| compound | symmetry | functional | remark | wavenumber of the lowest-lying optical phonon at the Brillouin zone centre (negative if imaginary) [cm^-1] |
|---|---|---|---|---|
| monoclinic ZrSe2I2 | C2/m, No. 12 | rVV10 | - | 43.09 |
| La2Zn3Al6 | P-62m | PBEsol | - | 99.29 |
| tetragonal ZrIn2Al | I4/mmm, No. 139 | PET-OMat-S (machine-learned potential) | - | 91.28 |
| rhombohedral SrMgSe2 | R-3m, No. 166 | PBEsol+D3 | - | 122.0 |
| HfIrCuAl | F-43m | PET-OMAD-S (machine-learned potential) | - | 96.78 |
| orthorhombic Nb11W | Immm, No. 71 | PET-OMat-S (machine-learned potential) | - | 95.02 |
| tetragonal TiTa2NbC4 | P4mm, No. 99 | PBEsol | - | 125.6 |
| tetragonal Ca2LaAu2 | P4/mbm, No. 127 | PET-OMat-S (machine-learned potential) | - | 42.14 |
| hexagonal Y2Pt3Cu | P63/mmc, No. 194 | PBEsol | - | 43.95 |
| rhombohedral BaIrRhCu | R3m, No. 160 | PET-OMat-S (machine-learned potential) | - | 47.55 |
| tetragonal Ru4GeSi3 | P4/mmm, No. 123 | PET-OMat-S (machine-learned potential) | - | 68.99 |
| TaV2Fe3 | P4/mmm | PBEsol | - | 92.25 |
| tetragonal RhNiCu2 | I-4m2, No. 119 | r2SCAN | - | 165.5 |
| BaZn2Al | R-3m | PBEsol | - | 78.59 |
| trigonal Cs2PdTeO6 | P-3m1, No. 164 | SevenNet-0 (machine-learned potential) | - | 12.10 |
| Sr5SnSe6 | C2/m | SevenNet-0 (machine-learned potential) | - | 39.76 |
| orthorhombic MnAl2Ge | Cmcm, No. 63 | PET-OMat-S (machine-learned potential) | - | 79.52 |
| TaW2Mo | P4mm | PBEsol | - | 120.7 |
| hexagonal FrZnAs | P-6m2, No. 187 | PBEsol | - | 52.58 |
| tetragonal Fe4NiAl5 | P4/mmm, No. 123 | r2SCAN | doubtful: it relaxed to a cell whose proportions differ from the given one's by over 8% | 96.19 |
| tetragonal ZrNb3C2N2 | P4/mmm, No. 123 | PBEsol | - | 135.4 |
| rhombohedral CaPd2NiGa4 | R-3m, No. 166 | PBEsol | - | 60.93 |
| rhombohedral Ta5Nb2Co6 | R-3m, No. 166 | PBEsol | - | 79.43 |
| triclinic Te2As2S | P-1, No. 2 | rVV10 | - | 42.53 |
| ScCr2Ga4 | I4/mmm | PBEsol | - | 103.9 |
| tetragonal Y5Zn | P4/mmm, No. 123 | PBEsol | - | 61.69 |
| trigonal HgZnSeTe | P3m1, No. 156 | PBEsol | - | 19.87 |
| tetragonal Zr2AgAl2 | P4/mbm, No. 127 | PBEsol | - | 73.02 |
| orthorhombic MgLa2Co2 | Immm, No. 71 | MACE-MPA-0 (machine-learned potential) | doubtful: it relaxed to a cell whose proportions differ from the given one's by over 8% | 66.85 |
| tetragonal Rb2HgGeSe4 | I-42m, No. 121 | PBEsol | - | 36.27 |
| monoclinic Y4CoAg | C2/c, No. 15 | PBEsol | - | 42.93 |
| Hg3S2Se | Cmc21 | PBEsol | - | 22.55 |